{"formula": "Mg₃Zn₅Se₄Te₄", "sg": "Pm", "case": "neutral v_Te defect (site 1 of 4), 32-atom cell, from the pure elements", "xc": "DFT-PBEsol", "formation energy [eV]": 2.91}
{"formula": "CaCu2In", "sg": "Pmma", "case": "neutral In vacancy, 32-atom cell, from the pure elements", "xc": "DFT-PBEsol", "formation energy [eV]": 1.61}
{"formula": "ScCu₉In₂", "sg": "C2/m", "case": "neutral v_Cu defect (site 1 of 3), 36-atom cell, from the pure elements", "xc": "DFT (LDA)", "remark": "doubtful: it includes the strain energy of another functional's geometry", "formation energy [eV]": 0.86}
{"formula": "HfZrSnN", "sg": "P6̄m2", "case": "neutral Zrᵢ defect, 32-atom cell, from the pure elements", "xc": "r²SCAN+SOC", "remark": "doubtful: it includes the strain energy of another functional's geometry", "formation energy [eV]": 5.51}
{"formula": "La₃W₂N₆", "sg": "I4/mmm", "case": "neutral v_La defect (9-fold site), 33-atom cell, from the pure elements", "xc": "MACE-MPA-0 (machine-learned potential)", "formation energy [eV]": 3.03}
{"formula": "γ-vanadium dihydride", "case": "neutral Va_H defect, 24-atom cell, V-rich", "xc": "DFT-HSE06", "remark": "doubtful: it includes the strain energy of another functional's geometry", "formation energy [eV]": 0.08}
{"formula": "CsInBr₃", "sg": "R3̄", "case": "neutral v_Br defect, 30-atom cell, from the pure elements", "xc": "DFT-HSE06", "remark": "doubtful: it includes the strain energy of another functional's geometry", "formation energy [eV]": 2.20}
{"formula": "Mg₅Sc₃", "sg": "Cmmm", "case": "neutral v_Mg defect (site 3 of 3), 32-atom cell, Mg-rich", "xc": "DFT-HSE06", "remark": "doubtful: it includes the strain energy of another functional's geometry", "formation energy [eV]": 1.59}
{"formula": "Y₈PtSe₃S₄", "sg": "R3̄m", "case": "neutral Bᵢ defect, 32-atom cell, from the pure elements", "xc": "DFT-r2SCAN", "formation energy [eV]": 2.61}
{"formula": "Ga₅AlN₄P₂", "sg": "P3", "case": "neutral v_N defect (next to 1 Al and 3 Ga), 36-atom cell, from the pure elements", "xc": "rMS-RPBEl", "remark": "doubtful: it includes the strain energy of another functional's geometry", "formation energy [eV]": 2.64}
{"formula": "Y3RhSi3", "sg": "P-1", "case": "neutral Y vacancy (16-fold site), 28-atom cell, from the pure elements", "xc": "PET-OMat-S (machine-learned potential)", "formation energy [eV]": 3.45}
{"formula": "Rh3PtTe8", "sg": "C2/m", "case": "neutral B interstitial, 36-atom cell, from the pure elements", "xc": "r²SCAN+SOC", "remark": "doubtful: it includes the strain energy of another functional's geometry", "formation energy [eV]": 1.89}
{"formula": "Sr₂CaI₆", "case": "neutral v_I defect (next to 3 Sr) in a sheet, 45-atom cell, from the pure elements", "xc": "DFT-HSE06", "formation energy [eV]": 3.71}
{"formula": "Sr₂Ag₃AlSn₄", "sg": "P4̄m2", "case": "neutral Al_Sn defect (site 3 of 3), 30-atom cell, from the pure elements", "xc": "DFT-PBEsol", "formation energy [eV]": 0.41}
{"formula": "K₃BiO₄", "sg": "P1̄", "case": "neutral v_O defect (site 1 of 4), 32-atom cell, from the pure elements", "xc": "DFT-HSE06", "formation energy [eV]": 1.40}
{"formula": "LiCu3MnSe4", "sg": "P-43m", "case": "neutral Cu vacancy, 36-atom cell, from the pure elements", "xc": "DFT-PBEsol", "formation energy [eV]": 0.67}
{"formula": "Mo₃Se₃I", "sg": "R3̄", "case": "neutral v_I defect, 28-atom cell, from the pure elements", "xc": "PET-MAD-S 1.6 (machine-learned potential)", "formation energy [eV]": 2.54}
{"formula": "Cu₅AlP", "sg": "P4/mmm", "case": "neutral v_Cu defect (12-fold site), 28-atom cell, from the pure elements", "xc": "DFT-HSE06", "remark": "doubtful: it includes the strain energy of another functional's geometry", "formation energy [eV]": 0.83}
{"formula": "InSbGeTe₄", "sg": "R3m", "case": "neutral Sb_Te defect (next to 3 Ge and 3 Sb), 28-atom cell, from the pure elements", "xc": "DFT (LDA)", "remark": "doubtful: it includes the strain energy of another functional's geometry", "formation energy [eV]": 0.73}
{"formula": "Mg₂TiPd₉", "sg": "P4/mmm", "case": "neutral Pd_Mg defect, 48-atom cell, from the pure elements", "xc": "TM", "remark": "doubtful: it includes the strain energy of another functional's geometry", "formation energy [eV]": 1.54}
{"formula": "Y₆SiAs₂Se₃", "sg": "C2/m", "case": "neutral v_Se defect (site 2 of 2), 36-atom cell, from the pure elements", "xc": "DFT-HSE06", "remark": "doubtful: it includes the strain energy of another functional's geometry", "formation energy [eV]": 4.56}
{"formula": "In₄Ga₃AlSb₈", "sg": "Cm", "case": "neutral In_Ga defect (site 2 of 3), 32-atom cell, from the pure elements", "xc": "SevenNet-0 (machine-learned potential)", "formation energy [eV]": 0.05}
{"formula": "MnHfAs₂", "sg": "P3̄m1", "case": "neutral v_Hf defect, 32-atom cell, from the pure elements", "xc": "DFT-r2SCAN", "formation energy [eV]": 2.45}
{"formula": "InAl5N5P", "sg": "P3m1", "case": "neutral P-on-Al antisite (site 5 of 5), 48-atom cell, from the pure elements", "xc": "r²SCAN+D3(BJ)", "formation energy [eV]": 5.25}
{"formula": "SrPt₃Ga₂", "sg": "P6/mmm", "case": "neutral Hᵢ defect, 36-atom cell, from the pure elements", "xc": "DFT-HSE06", "remark": "doubtful: it includes the strain energy of another functional's geometry", "formation energy [eV]": 0.35}
{"formula": "BaPtPdIn₂", "sg": "P4/nmm", "case": "neutral Baᵢ defect, 30-atom cell, from the pure elements", "xc": "MACE-MPA-0 (machine-learned potential)", "remark": "doubtful", "formation energy [eV]": 2.49}
{"formula": "Nb6C5N", "sg": "P-31m", "case": "neutral C interstitial, 36-atom cell, from the pure elements", "xc": "DFT-r2SCAN", "formation energy [eV]": 3.76}
{"formula": "LaZnSi", "sg": "P6₃/mmc", "case": "neutral Cᵢ defect, 36-atom cell, from the pure elements", "xc": "DFT-HSE06", "remark": "doubtful: it includes the strain energy of another functional's geometry", "formation energy [eV]": 1.52}
{"formula": "Ga₃Al₅P₄As₄", "sg": "R3m", "case": "neutral As_Ga defect (next to 1 As and 3 P), 48-atom cell, from the pure elements", "xc": "OFR2", "remark": "doubtful: it includes the strain energy of another functional's geometry", "formation energy [eV]": 2.31}
{"formula": "MgCdZn₂O₄", "sg": "I4̄", "case": "neutral v_Mg defect, 32-atom cell, from the pure elements", "xc": "SevenNet-0 (machine-learned potential)", "formation energy [eV]": 7.54}
{"formula": "PtNi₆Ge", "sg": "P6̄m2", "case": "neutral Hᵢ defect, 24-atom cell, from the pure elements", "xc": "MS-PBEl", "remark": "doubtful: it includes the strain energy of another functional's geometry", "formation energy [eV]": 0.19}
{"formula": "GaAlAsSb", "sg": "P3m1", "case": "neutral v_Al defect (next to 3 As and 1 Sb), 36-atom cell, from the pure elements", "xc": "DFT-PBEsol", "formation energy [eV]": 2.87}